Interstitial Br in Pt [Fm-3m] (under 1 bar of Br2, if no compound forms) was studied in r2SCAN (remark: not checked against measurements; run without spin, though r2SCAN would give the crystal moments; the small cell strains the interstitial, raising its energy), where its log10 of the equilibrium concentration of dissolved Br in atoms per host atom at 100 °C equals -96.5, its log10 of the equilibrium concentration of dissolved Br in atoms per host atom at 400 °C equals -55.7 and its log10 of the equilibrium concentration of dissolved Br in atoms per host atom at 800 °C equals -36.8.